First-principles data

| Formula | Space group | Case | Functional | Remark | Result | experiment |
|---|---|---|---|---|---|---|
| CdHgZn2S4 | P1, no. 1 | P1 ordered phase, 54% dissimilar pairs | PBEsol | - | volume 22.0 Å³ per atom | - |
| AgIn2 | I4/mmm, no. 139 | initial space group I4/mmm | WC | - | calculated band gap 0.00 eV | AgIn2 (C16, I4/mcm): band gap = 0 eV (a metal, no gap) |
| ScGeSbSe4 | Cmme, no. 67 | - | PET-OMat-S (machine-learned potential) | - | bulk modulus 52 GPa | - |
| Ti2InS3 | P-3m1, no. 164 | - | PET-OMat-S (machine-learned potential) | without LO-TO splitting | highest zone-center phonon frequency 359 cm⁻¹ | - |
| V3Mn3Sn2 | P-6m2, no. 187 | (0001) biaxial strain, ε = -0.8% | PBEsol | - | strain normal to the (0001) plane 0.723 % | - |
| LiCdC12 | P6/mmm, no. 191 | - | PBEsol | - | density of states within about 0.4 eV of the Fermi level 0.134 states/eV per atom | - |
| Al2BAs3 | P3m1, no. 156 | - | LDA | doubtful: the gap is so narrow that the bands may be inverted | hole mass (harmonic mean over directions) 0.200 m_e | - |
| Hf2TiVO8 | Cm | - | PBE | - | largest spin moment on one atom 1.047 μB | - |
| Re2VS4Se2 | - | ultrathin sheet | rev-vdW-DF2 | doubtful | work function 4.07 eV | - |
| Pt10In2CS | Pmmm | - | PBE | - | volume 15.8 Å³ per atom | - |
| Co2CuAl | P4/mmm, no. 123 | - | EAM (force field) | - | shear modulus (Hill average) 39.07 GPa; Young's modulus (Hill average) 105.0 GPa; Poisson's ratio (Hill average) 0.344; longitudinal speed of sound in a polycrystal 4.846 km/s; transverse speed of sound in a polycrystal 2.364 km/s; elastic Debye temperature 341.8 K | - |
| Nb2W2S5TeSe2 | Pm, no. 6 | +3.38% shear deformation between [010] and [100] | LDA | - | density of states within about 0.4 eV of the Fermi level 0.346 states/eV per atom | - |